Crystal, Case, Functional, Intrinsic atomic orbital (IAO) charge of the departing germanium [e]
intermediate in the aqueous oxidation of the Ge-Ge bond of Ge(GeH3)(OH)2-GeH3 (a cluster model of germanium) by peracetic acid, "3 further explicit waters, etchant at 1 mol/L, multistep oxidation; at this point: adduct", ωB97M-V/SMD//B3LYP-D4, 0.29